According to HSE12s, a sheet of scandium indium sulfide ScInS3 has a computed largest energy gap near the Fermi level of 3.153 eV and a computed HOMO-LUMO energy gap ΔEHL of 3.153 eV.
According to SG4, YPd2Sn2 in P4/nmm has a DOS near EF (about ±0.2 eV) of 0.559 states/eV per atom.
According to DFT (r2SCAN), a neutral Ga vacancy (next to 6 Ga, 4 Hf and 2 Mo) in Hf2MoGa5 intermetallic in I4/mmm (32-atom simulation cell) has a DOS near EF (about ±0.4 eV) of 0.458 states/eV per atom.
According to HSE03, a sheet of BiSbTe3 in R3m (1 ML) has a computed direct band gap of 1.278 eV.
At the r2SCAN+rVV10 level, the manganese iron boride Mn3FeB4 in Pm shows a computed bandgap energy of 0.00 eV.
According to DFT (r2SCAN), YScCSe in P6_3mc has a DOS near EF (about ±0.4 eV) of 0.055 states/eV per atom.
According to hybrid DFT (HSE06), the (100) facet of cesium gold manganese bromide Cs2AuMnBr6 in I4/mmm (film 11.6 angstroms in thickness) has a total magnetic moment per atom of 0.40 Bohr magnetons per atom.
According to rMS-RPBEl, P replacing B in hR24-WB3 in R-3m (1 out of 24) has a DOS near EF (about ±0.4 eV) of 0.164 states/eV per atom.
According to hybrid DFT (HSE06), S substituting for Se (next to 2 Sn and 1 V) in a sheet of VSnSe4 (4.17% S) (remark: doubtful: the cells may differ in a second way, such as a distortion that only some of them made, so their differences needn't come from the stated change) has a max. atomic spin moment ms of 1.791 μB.
At the DFT (r2SCAN) level, TiSn3S5Se3 in P1 (remark: doubtful: the average over energy may be far from the value at the Fermi level itself, and can even change the other way) shows a DOS near EF (about ±0.4 eV) of 0.213 states/eV per atom.
According to MACE-MPA-0 (machine-learned potential), Ga6Te3S2 in C2/m has an atomic volume of 23.5 Å³/atom.
According to TM, the (100) surface of perovskite LuGaO3 in Pnma (11.0 Å film) has an IP of 6.25 eV.
According to hybrid DFT (HSE06), a sheet of SnZnSSe in P3m1 (1 layer) has a computed direct band gap of 2.849 eV and a harmonic average of the effective mass of holes over crystal directions of 1.913 mₑ.
According to DFT (PBEsol), the (001) facet of Pd8InGa2 intermetallic in Immm (film 12.1 angstroms in thickness) has a surface energy per unit area of 1.68 J/m2.
According to HSEsol, a (001) film of Ba3Ag2Sn2 intermetallic (~8 Å thick, indexed on the ordered crystal's axes, outermost Sn replaced by Pb) has a WF of 2.81 eV.
At the SevenNet-l3i5 (machine-learned potential) level, Cr5Fe3 intermetallic in Cmmm (remark: without LO-TO splitting) shows an ω_max(Γ) of 352 cm-1.